{"formula": "YScIrNi", "sg": "F-43m, no. 216", "xc": "r2SCAN", "formation energy [eV/atom]": -0.7}